DFT results

formula & space group & case & functional & remark & result \\
\hline
ZrPtGe & Pnma & (001) surface, 3.8 Å film & DFT (LDA) & doubtful: it includes the strain energy of another functional's geometry & surface energy σ 2.24 J m⁻² \\
Ba4CaTe5 & R-3m & - & DFT-PBEsol & - & θ$_{D}$ from elastic constants 184.4 K \\
BiBO3 & P21/c & P substituting for O (site 1 of 3), 1 in 24 & MACE-MPA-0+D3(BJ) (machine-learned potential) & - & energy of substitution 5.88 eV \\
Al$_{2}$H$_{2}$Sr(11$\bar{2}$0) & #164 & 13.5 Å thick film & PET-MAD-S 1.6 (machine-learned potential) & - & surface energy σ 1.03 J m⁻² \\
BGa$_{4}$NP$_{4}$(010) & #8 & 7.2 Å thick film & WC & doubtful: it includes the strain energy of another functional's geometry & surface energy σ 0.77 J m⁻² \\
In4Al3P4As3 & Cm & Se substituting for As (site 2 of 3), 1 in 9 & DFT-HSE06 & doubtful: it includes the strain energy of another functional's geometry & energy of substitution 0.59 eV \\
Al$_{2}$AsSb & #26 & - & DFT-HSE06 & - & volume per atom 26.0 Å³ per atom \\
C$_{3}$O$_{9}$PbSr$_{2}$ & #5 & - & DFT-PBEsol & doubtful & electron effective mass m* 1.12 m₀ \\
CdPb$_{4}$S$_{5}$(001) & #87 & 8.8 Å thick film & DFT-r2SCAN & - & surface energy σ 0.27 J m⁻² \\
Co2ZnGe & P4/mmm & Cu substituting for Co, 1 in 16 & DFT-PBEsol & - & spin polarization near the Fermi level 1.02 %; total spin moment per cell 0.199 μB; max. atomic spin moment m$_{s}$ 0.306 μB \\
AsGa$_{8}$Sb$_{7}$ & #38 & neutral arsenic on the antimony site (site 3 of 4), simulation box of 32 atoms & r2SCAN+rVV10 & - & theoretical max. energy gap near E$_{F}$ 0.285 eV; theoretical E$_{LUMO}$ − E$_{HOMO}$ 0.285 eV \\
MoSnTe$_{4}$ & #187 & neutral tin on the tellurium site (next to 3 Sn), simulation box of 24 atoms & r2SCAN+rVV10 & doubtful & density of states within about 0.4 eV of the Fermi energy 0.297 states/eV per atom \\
CSc$_{4}$Se$_{3}$ & #65 & vanadium incorporated on the scandium sublattice (12-fold site), 1 of 16 replaced & PBEsol+DMFT & - & largest paramagnetic-state d-shell local moment at long times 2.127 μB; max. instantaneous d moment 2.601 μB \\
BaBiSbZn(100) & #139 & 11.3 Å thick film & PET-OMAD-S (machine-learned potential) & - & surface energy σ 0.54 J m⁻² \\
As$_{4}$HgMgSn$_{2}$ & #82 & bismuth incorporated on the tin sublattice (site 1 of 2), 1 of 8 replaced & DFT-r2SCAN & - & theoretical E$_{LUMO}$ − E$_{HOMO}$ 0.000 eV \\
Zr3SnO8 & P-43m & Bi substituting for Sn, 1 in 4 & DFT-r2SCAN & - & lattice parameter along the a axis 5.146 Å; average distance from the dopant site to its 4 nearest neighbors 2.110 Å; relative variation of the volume per atom 1.018 % \\
Al$_{4}$NiZn(110) & #141 & 4.1 Å thick film & BEEF-vdW & - & density of states within about 0.2 eV of the Fermi energy 0.567 states/eV per atom \\
Cr5Al & P4/mmm & (110) surface, 8.1 Å film & DFT-r2SCAN & doubtful & vacuum work function 4.72 eV \\
CaO$_{12}$Sr$_{3}$ & #5 & - & MACE-MPA-0 (machine-learned potential) & - & volume per atom 14.2 Å³ per atom \\
Al$_{5}$Ga$_{3}$Sb$_{8}$ & #160 & neutral antimony self-interstitial, simulation box of 48 atoms & r2SCAN+D3(BJ)-ATM & - & theoretical E$_{LUMO}$ − E$_{HOMO}$ 0.000 eV \\
Au$_{3}$In$_{3}$PdSn$_{3}$ & #156 & neutral tin vacancy (4-fold site), 30-atom supercell, elemental reference states & DFT-r2SCAN & - & energy of formation 1.00 eV \\
CdHg2Zn2Te5 & R3m & - & DFT-PBEsol & - & bulk modulus B 44 GPa \\
N$_{2}$TiV$_{2}$W & #44 & - & v2-sregTM & - & density of states within about 0.2 eV of the Fermi energy 0.762 states/eV per atom \\
MnRuScSi$_{2}$ & #119 & neutral manganese on the scandium site, simulation box of 25 atoms & DFT-PBEsol & - & density of states within about 0.4 eV of the Fermi energy 0.554 states/eV per atom; spin polarization near the Fermi level -8.63 %; total spin moment per cell 17.2 μB; max. atomic spin moment m$_{s}$ 4.012 μB \\
AuCoIn$_{3}$(11$\bar{2}$0) & #156 & 9.0 Å thick film & DFT-r2SCAN & - & density of states within about 0.2 eV of the Fermi energy 0.520 states/eV per atom \\
Al$_{5}$Ba$_{5}$Sn & #187 & mercury incorporated on the aluminum sublattice (4-fold site), 1 of 20 replaced & MACE-MPA-0 (machine-learned potential) & - & energy of substitution -0.08 eV \\
GeSiTi$_{4}$ & #124 & neutral germanium vacancy, simulation box of 24 atoms & DFT-r2SCAN & - & density of states within about 0.4 eV of the Fermi energy 0.692 states/eV per atom \\
AlNi$_{2}$Ti$_{2}$ & #127 & copper incorporated on the nickel sublattice, 1 of 12 replaced & HSE12s & - & density of states within about 0.4 eV of the Fermi energy 0.457 states/eV per atom \\
double perovskite Ba$_{2}$CaO$_{6}$Re & #87 & technetium incorporated on the rhenium sublattice, 1 of 4 replaced & DFT-PBEsol & doubtful & energy of substitution 0.78 eV \\
RuN2 & Pnnm & Br substituting for N, 1 in 16 & BEEF-vdW & doubtful: it includes the strain energy of another functional's geometry & energy of substitution 2.41 eV \\
HfSTe & #10 & - & PET-MAD-S 1.6+D3(BJ) (machine-learned potential) & - & volume per atom 26.4 Å³ per atom \\
GaInS$_{3}$ & #169 & hafnium incorporated on the indium sublattice, 1 of 6 replaced & TASK & - & total spin moment per cell 1 μB; max. atomic spin moment m$_{s}$ 0.400 μB \\